When Li2Ta7Se12 [P-31m] is calculated with r2SCAN meta-GGA, the D$_{calc}$ is 8.80 g/cm³, the energy relative to competing phases is 8 meV/atom, the atomisation energy per atom is 5.25 eV/atom and the density of states at the Fermi level is 0.23 per eV per atom.